Computed values

Task: estimate the r2SCAN+D3(BJ) result for Ti₃S₃Se₂Te (No. 8).
Answer: density of states within about 0.4 eV of the Fermi level 0.338 states/eV per atom and highest zone-centre vibration of the computed cell 373.4 cm⁻¹